First-principles data

crystal, space group, system, functional, remark, result
ordered Mg0.5Zn0.5Se, Pmn2_1, silicon at the selenium position, "r2SCAN+rVV10, against HSE06's band edges", -, "defect's donor level, below the conduction-band bottom 2.03 eV"
Ge1 Mg1 P2, I-42d, silver at the magnesium position, "r2SCAN, against HSE06's band edges", -, "defect's donor level, below the conduction-band bottom 1.90 eV; defect's acceptor level, above the valence-band top 0.73 eV; defect's deepest level, from the nearer band edge 0.73 eV; peak of the defect's emission 1.25 eV; defect's classical barrier to capture 2.90 eV"
Ca6 Ge2 O1, P2_1/c, iron interstitial, "r2SCAN, against HSE06's band edges", -, "defect's donor level, below the conduction-band bottom 0.35 eV; defect's deepest level, from the nearer band edge 0.35 eV"
orthorhombic GeS, -, antimony at the sulfur position, "r2SCAN+rVV10, against HSE06's band edges", -, "defect's donor level, below the conduction-band bottom 1.52 eV; defect's acceptor level, above the valence-band top 0.23 eV; defect's deepest level, from the nearer band edge 0.23 eV; peak of the defect's emission 1.24 eV; defect's classical barrier to capture 1.82 eV"
Al2 Cu2 S1 Se3, C2, germanium at the sulfur position, "r2SCAN, against HSE06's band edges", -, "defect's donor level, below the conduction-band bottom 1.74 eV; defect's acceptor level, above the valence-band top 1.36 eV; defect's deepest level, from the nearer band edge 1.10 eV; peak of the defect's emission 1.18 eV; defect's classical barrier to capture 1.85 eV"
O4 Sn1 Zr1, Cmmm, lithium interstitial, a hydrogen-like model (on r2SCAN's band mass), a hydrogen-like estimate, "defect's donor level, below the conduction-band bottom 0.02 eV; defect's deepest level, from the nearer band edge 0.02 eV"
Mg1 O6 Pd1 Sm2, P2_1/c, carbon at the oxygen position, "r2SCAN, against HSE06's band edges", 4f levels left out, "defect's donor level, below the conduction-band bottom 1.54 eV; defect's acceptor level, above the valence-band top 2.71 eV; defect's deepest level, from the nearer band edge 1.54 eV"
GeSi7O16, P3121, interstitial Li, "r2SCAN, against HSE06's band edges", -, "defect's donor level, below the conduction-band bottom 2.65 eV; defect's deepest level, from the nearer band edge 2.65 eV"
Ge1 Nb2 O6, C2/c, zirconium at the niobium position, "r2SCAN, against HSE06's band edges", -, "defect's donor level, below the conduction-band bottom 1.87 eV; defect's deepest level, from the nearer band edge 0.86 eV; defect's acceptor level, above the valence-band top 0.86 eV; defect's classical barrier to capture 0.33 eV; peak energy of the acceptor's emission 1.05 eV"
Ag2 Cd1 S4 Si1, Pmn2_1, aluminum interstitial, a hydrogen-like model (on r2SCAN's band mass), a hydrogen-like estimate, "defect's donor level, below the conduction-band bottom 0.04 eV"
In4Sn3O12, P-1, Sb on Sn's site, a hydrogen-like model (on r2SCAN's band mass), a hydrogen-like estimate, "defect's donor level, below the conduction-band bottom 0.01 eV; defect's deepest level, from the nearer band edge 0.01 eV"
Ag2 Hg1 S3 Se1 Si1, Cm, bismuth at the sulfur position, "r2SCAN, against HSE06's band edges", -, "defect's donor level, below the conduction-band bottom 0.64 eV; defect's acceptor level, above the valence-band top 1.30 eV; defect's deepest level, from the nearer band edge 0.64 eV"
Bi10 Ca2 O17, P1, fluorine interstitial, "r2SCAN+rVV10, against HSE06's band edges", -, "defect's donor level, below the conduction-band bottom 2.34 eV; defect's acceptor level, above the valence-band top 1.14 eV; defect's deepest level, from the nearer band edge 1.14 eV"
Ag1 Ga1 S1 Te1, Cc, chromium at the gallium position, "r2SCAN+rVV10, against HSE06's band edges", -, "defect's donor level, below the conduction-band bottom 1.36 eV; defect's acceptor level, above the valence-band top 0.99 eV; defect's deepest level, from the nearer band edge 0.64 eV; peak of the defect's emission 0.81 eV; defect's classical barrier to capture 0.93 eV"
orthorhombic Y2TiO5, -, phosphorus interstitial, "r2SCAN, against HSE06's band edges", -, "defect's donor level, below the conduction-band bottom 1.82 eV; defect's acceptor level, above the valence-band top 3.36 eV; defect's deepest level, from the nearer band edge 2.57 eV"
LiNbO3-type ZnTiO3, -, iridium at the titanium position, "r2SCAN, against HSE06's band edges", -, "defect's donor level, below the conduction-band bottom 2.59 eV; defect's acceptor level, above the valence-band top 2.47 eV; defect's deepest level, from the nearer band edge 2.10 eV"
Zn3WN4, Pmn21, V on W's site, "r2SCAN, against HSE06's band edges", -, "defect's donor level, below the conduction-band bottom 3.25 eV; defect's acceptor level, above the valence-band top 0.59 eV; defect's deepest level, from the nearer band edge 0.59 eV"
Bi2 O7 Si2, C2/m, carbon interstitial, "r2SCAN, against HSE06's band edges", -, "defect's donor level, below the conduction-band bottom 1.26 eV; defect's deepest level, from the nearer band edge 1.72 eV"
Se2 Te1 Zn3, Cc, germanium at the tellurium position, "r2SCAN+rVV10, against HSE06's band edges", -, "defect's donor level, below the conduction-band bottom 1.93 eV; peak of the defect's emission 0.35 eV; defect's classical barrier to capture 0.09 eV"
As1 Sb3 Te6, P2_1/m, potassium interstitial, a hydrogen-like model (on r2SCAN+rVV10's band mass), a hydrogen-like estimate, "defect's donor level, below the conduction-band bottom 0.00 eV; defect's deepest level, from the nearer band edge 0.00 eV"
monoclinic Cu2GeS3, Cc, interstitial H, "r2SCAN, against HSE06's band edges", -, "defect's donor level, below the conduction-band bottom 0.25 eV; defect's deepest level, from the nearer band edge 0.25 eV; defect's acceptor level, above the valence-band top 0.95 eV; formation energy of interstitial H⁺ at the valence-band top 1.06 eV"
beta-MgMoO4, -, oxygen self-interstitial, "r2SCAN, against HSE06's band edges", -, "defect's donor level, below the conduction-band bottom 3.69 eV; defect's acceptor level, above the valence-band top 3.10 eV; defect's deepest level, from the nearer band edge 2.10 eV"
ordered Sn0.75Ge0.25Te, R3m, copper interstitial, a hydrogen-like model (on r2SCAN+rVV10's band mass), a hydrogen-like estimate, "defect's donor level, below the conduction-band bottom 0.00 eV; defect's deepest level, from the nearer band edge 0.00 eV"
PdSi64, P-43m, interstitial Co, "r2SCAN, against HSE06's band edges", -, "defect's donor level, below the conduction-band bottom 0.38 eV; defect's acceptor level, above the valence-band top 0.94 eV; defect's deepest level, from the nearer band edge 0.38 eV"
Ga3AlP4, P-43m, Ge on P's site, "r2SCAN, against HSE06's band edges", -, "defect's donor level, below the conduction-band bottom 2.09 eV; defect's acceptor level, above the valence-band top 0.57 eV; defect's deepest level, from the nearer band edge 0.57 eV"
Bi7 O18 Ta3, P1, sulfur interstitial, "r2SCAN, against HSE06's band edges", -, "defect's donor level, below the conduction-band bottom 1.76 eV; defect's acceptor level, above the valence-band top 1.90 eV; defect's deepest level, from the nearer band edge 1.76 eV"
pyrite-type MgO2, -, arsenic at the oxygen position, "r2SCAN, against HSE06's band edges", -, "defect's donor level, below the conduction-band bottom 4.53 eV; defect's acceptor level, above the valence-band top 1.83 eV; defect's deepest level, from the nearer band edge 1.83 eV; peak of the defect's emission 1.66 eV; defect's classical barrier to capture 0.21 eV"
Mg4Nb2O9, P-3c1, interstitial Si, "r2SCAN, against HSE06's band edges", -, "defect's donor level, below the conduction-band bottom 1.07 eV; defect's deepest level, from the nearer band edge 1.64 eV"
Ba1 Bi2 O4, C2/m, magnesium interstitial, "r2SCAN+rVV10, against HSE06's band edges", -, "defect's donor level, below the conduction-band bottom 0.27 eV; defect's deepest level, from the nearer band edge 0.27 eV"
β-V2O5, P21/m, Ti on V's site, "r2SCAN+rVV10, against HSE06's band edges", -, "defect's donor level, below the conduction-band bottom 1.86 eV; defect's acceptor level, above the valence-band top 1.03 eV; defect's deepest level, from the nearer band edge 1.03 eV; peak of the defect's emission 1.58 eV; defect's classical barrier to capture 0.81 eV"
Al4 Ga2 O9, P-3c1, carbon interstitial, "r2SCAN, against HSE06's band edges", -, "defect's donor level, below the conduction-band bottom 2.31 eV; defect's acceptor level, above the valence-band top 4.34 eV; defect's deepest level, from the nearer band edge 3.01 eV"
Bi2(SeO3)2(SeO4), C2/c, As on O's site, "r2SCAN, against HSE06's band edges", -, "defect's donor level, below the conduction-band bottom 2.91 eV; defect's acceptor level, above the valence-band top 2.76 eV; defect's deepest level, from the nearer band edge 2.23 eV; peak of the defect's emission 1.82 eV; defect's classical barrier to capture 0.88 eV"